When CrFe2RuTa2 (No. 12) is calculated with GGA-PBEsol, the volumetric mass density is 12.97 g/cm^3, the avg. NN distance r_NN is 2.513 Å, the unit cell dimension a is 8.173 Å, the lattice parameter b is 4.845 Å, the c lattice constant is 4.827 Å and the interaxial angle β in the conventional cell is 122.9 degrees.
We ran HSE06 on Ba3CaTe2Se2 (Cmmm) and found that its volumetric mass density is 4.764 g/cm^3, its avg. NN distance r_NN is 3.274 Å, its unit cell dimension a is 9.533 Å, its lattice parameter b is 13.25 Å, its c lattice constant is 4.776 Å and its average distance d_avg from Se to the 6 nearest atoms is 3.354 Å.
When Ag3Au2Mg2Pd5 (No. 8) is calculated with r²SCAN, the volumetric mass density is 11.15 g/cm^3, the avg. NN distance r_NN is 2.783 Å, the unit cell dimension a is 12.00 Å, the lattice parameter b is 4.052 Å, the c lattice constant is 8.892 Å and the interaxial angle β in the conventional cell is 116.6 degrees.
We ran r²SCAN on SrCaMo2O8 (I-4) and found that its volumetric mass density is 4.473 g/cm^3, its avg. NN distance r_NN is 1.902 Å, its unit cell dimension a is 5.332 Å, its c lattice constant is 11.69 Å, its average distance d_avg from Sr to the 8 nearest atoms is 2.562 Å and its average distance d_avg from Ca to the 8 nearest atoms is 2.500 Å.